Calculated properties

Within vdW-DF-C09, Zr4N (Pm-3m) is found to have a density of states within about 0.4 eV of the Fermi energy of 0.864 states/eV per atom.
The Ag_Au defect in Mn2AuS4 (Fd-3m) (1 of 4 replaced) was studied in r2SCAN meta-GGA, where its density of states within about 0.4 eV of the Fermi energy equals 0.517 states/eV per atom, its spin polarization near E_F equals 25.77 %, its total magnetic moment per cell equals 26.42 μB and its largest single-site spin moment (m_max) equals 3.349 μB.
TaNbCo2Cu2 (Cm) was studied in r2SCAN meta-GGA, where its density of states within about 0.4 eV of the Fermi energy equals 1.160 states/eV per atom.
The Al_Si defect (3-fold site) in CeCoSi2 (Cmcm) (1 of 16 replaced) was studied in HSE06 hybrid DFT, where its density of states within about 0.4 eV of the Fermi energy equals 0.559 states/eV per atom.
CoNiCu2 (P3m1) was studied in DFT-LDA, where its density of states within about 0.4 eV of the Fermi energy equals 0.904 states/eV per atom, its spin polarization near E_F equals -52.98 % and its largest single-site spin moment (m_max) equals 1.502 μB.
The v_Au^{0} defect (site 3 of 4) in CaAu4Al8Si (P4mm) (calculated in a cell of 28 atoms) was studied in AM05, where its density of states within about 0.4 eV of the Fermi energy equals 0.299 states/eV per atom.
A neutral In vacancy in Nb4InSiC2 (P-6m2) (32-atom cell) was studied in GGA-PBEsol, where its density of states within about 0.4 eV of the Fermi energy equals 0.501 states/eV per atom.
Within r2SCAN+SOC, the v_Ta^{0} defect in YTaGe (I4/mmm) (calculated in a cell of 30 atoms) is found to have a density of states within about 0.4 eV of the Fermi energy of 0.817 states/eV per atom.